Simulation summary

Task: estimate the r2SCAN + SOC result for electrons in Zr2CuGe4 (Cmcm) (remark: The undoped crystal's own electrons and holes change the coefficient by 10 μV/K or more up to 10²⁰ per cm³ at 300 K, up to 10²¹ at 600 K and up to 10²¹ at 900 K, and the second set's often at heavier doping and lower temperature too. Those values, of which some even have their sign reversed, hang on the overlap, and on giving electrons and holes the same relaxation time).
Answer: Seebeck coefficient at 300 K (doping 1e+20 per cm³) 7 μV/K and Seebeck coefficient at 300 K (doping 1e+21 per cm³) 10 μV/K

Q: What does r2SCAN+rVV10 give for the 189Os Mössbauer spectrum of RbOsOCl4 (C2/m)?
A: The quadrupole coupling (Os) is -26.93 mm/s, the field gradient Vzz (Os) is -37.8 ×10²¹ V/m² and the field gradient's asymmetry (Os) is 0.22.